When cubic Ca2Sn (space group Fm-3m) is calculated with PET-OMat-S+D3(BJ) (machine-learned potential), the average volume per atom is 34.6 Å³ per atom. We ran HSE06 on Be3Mg5S6Se2 (space group P3m1) and found that its formation enthalpy is -1.28 eV/atom. We ran PBEsol on BaSrZrPdO6 (space group F-43m) (remark: doubtful) and found that its relative permittivity ε<sub>r</sub> (electronic contribution, averaged over directions) is 6.602 and its polarization-averaged long-wavelength refractive index is 2.569. We ran PET-MAD-S 1.6 (machine-learned potential) on Ga<sub>3</sub>AlBSb<sub>5</sub> (space group Imm2) and found that its Debye characteristic temperature from elastic data is 288.2 K.